r2SCAN gives BiRhF₆ in R-3 a lattice constant a of 5.238 Å and a lattice constant c of 14.91 Å. PBEsol predicts that Sn substituting for Al (4-fold site) in La2ScPt4Al3 in C222 (1 in 9) has a lattice constant a of 6.087 Å, a lattice constant b of 6.128 Å, a lattice constant c of 10.71 Å, a mean distance from the doped site to its 4 nearest neighbours of 2.777 Å and a change in volume per atom of 1.049 %. r2SCAN predicts that Bi₂InFeO₆ in R3 has a lattice constant a of 5.730 Å and a lattice constant c of 14.26 Å. r2SCAN gives LaTaN₂O in Fmm2 a lattice constant a of 7.899 Å, a lattice constant b of 8.221 Å and a lattice constant c of 8.148 Å. r2SCAN predicts that a Zn substitutional on Ga (site 1 of 3) in In₂Ga₅Sb₇ in I-4m2 (1 of 10 replaced) has a lattice constant a of 4.396 Å, a lattice constant c of 44.16 Å, a mean distance from the doped site to its 4 nearest neighbours of 2.639 Å and a change in volume per atom of -0.407 %. r2SCAN gives Sr₄Zn in I4/mmm a lattice constant a of 4.037 Å and a lattice constant c of 27.40 Å. r2SCAN gives a Lu substitutional on W in tetragonal WO₃ in P4/ncc (1 of 8 replaced) a lattice constant a of 5.358 Å, a lattice constant c of 8.104 Å, a mean distance from the doped site to its 5 nearest neighbours of 2.109 Å and a change in volume per atom of 7.442 %. r2SCAN gives a Sn substitutional on Al in SrAlSi₂ in P-3m1 (25% Sn-doped) a lattice constant a of 4.175 Å, a lattice constant c of 12.48 Å, a mean distance from the doped site to its 4 nearest neighbours of 2.600 Å and a change in volume per atom of 2.917 %.